DFT results

When an isolated As impurity in D03 Ta3W is calculated with r2SCAN, the enthalpy of dissolution per As atom is -0.44 eV, the As dissolution enthalpy under solute-saturated conditions is 1.13 eV and the volume change per As solute atom is -2.6 Å3. When Al2Ge2O7 [C2/c] is calculated with DD-RSH-CAM with spin-orbit coupling, the calculated Eg is 7.99 eV. We ran r2SCAN on LaNiSb(10-12) [P63/mmc, No. 194] (spin polarization neglected) and found that its surface energy γ is 0.88 J/m^2. When orthorhombic BeSiN2 [Pna21] is calculated with r2SCAN, the total magnetic moment per atom is 0.00 μB per atom. We ran r2SCAN on Ti2TaSn [Fm-3m, No. 225] and found that its total magnetic moment per atom is 0.00 μB per atom. When AgAl3As2Te2 [P-4m2] is calculated with r2SCAN+rVV10, with faces that a learned potential relaxed and DFT didn't, the E_f (5 nm NP, from slabs relaxed by MLIP, not DFT) is -0.322 eV/atom. We ran r2SCAN on ThNi2Al3 [P6/mmm, No. 191] and found that its K0 is 132 GPa. We ran r2SCAN+D4 on TbB [Cmcm, No. 63] (remark: 4f levels left out) and found that its calculated Eg is 0.00 eV. We ran r2SCAN on ThRu3Si2 [P6/mmm, No. 191] and found that its E_form is -0.77 eV/atom. When Nb6AlSn [Pm-3] is calculated with r2SCAN, the average energy of a set of vacancies is 2.11 eV. When TbRuGa3(100) [Pm-3m, No. 221] is calculated with r2SCAN, the surface energy γ is 1.52 J/m^2. When Y2CuSb4 [P-4m2] is calculated with r2SCAN, the total magnetic moment per atom is 0.00 μB per atom.